Calculated properties

[DFT (r2SCAN)] T′-lanthanum cuprate (space group I4/mmm), substitutional Pd on the Cu site (Pd_Cu), substituted fraction x = 1/5: substitution energy = 0.30 eV